Simulation summary

Pt(CH2)(CH3)(CO)2/Pt(111) adsorption system
functional: rev-vdW-DF2
remark: a bond is so stretched that an adsorbate may be little more than its pieces; a ligand is bound by another atom than usual
shortest adsorbate-surface Pt-Pt bond length: 2.75 Å
d(C_ads–Pt_surf), shortest: 1.96 Å
longest platinum-carbon bond length in the adsorbate: 2.06 Å
longest carbon-oxygen bond length in the adsorbate: 1.22 Å